1. CsSbF6 (R-3), Ge on Sb's site, in the growth that favours it most: r2SCAN with HSE06 band edges (remark: further charges may be stable) midgap formation energy 0.29 eV
2. IrMgGd4 (F-43m): r2SCAN Ir quadrupolar coupling constant C_Q (absolute value) 505 MHz, highest pure quadrupole resonance frequency of iridium 255 MHz
3. BaAgAuBi2 (P21/m): r2SCAN+rVV10 electric field gradient V_zz at Au 7.66 ×10²¹ V/m², EFG asymmetry (Au) 0.14, Au quadrupolar coupling constant C_Q (absolute value) 101 MHz, highest pure quadrupole resonance frequency of gold 50.8 MHz
4. NbFe2B2 (I4/mmm): r2SCAN with spin–orbit coupling magnetocrystalline anisotropy energy per unit volume -0.11 MJ/m³, magnetic anisotropy energy (MAE) -0.017 meV per magnetic atom
5. Ba5P2O (Pnma): r2SCAN+rVV10 magnetic moment per atom 0.00 Bohr magnetons per atom
6. ZnAgPO4 (P21/c), manganese on the zinc site, under the most favorable growth conditions for the defect: r2SCAN with HSE06 band edges (remark: further charges may be stable) E_form at the VBM (q = +1) -0.35 eV, E_form at the VBM (q = 0) 0.60 eV
7. melt-quenched amorphous Fe0.72Zr0.11B0.17: r2SCAN (remark: a learned potential made the glass; the density missed its lab check) modulus of elasticity in tension 134.650 GPa, mean coordination by solid-angle shells 12.013, mean bond length by solid-angle shells 2.558 Å
8. orthorhombic Y2TiO5 (Pnma), Nb on Ti's site: r2SCAN with HSE06 band edges (+1/0) CTL below the CBM 0.83 eV, (0/−1) CTL below the CBM 0.24 eV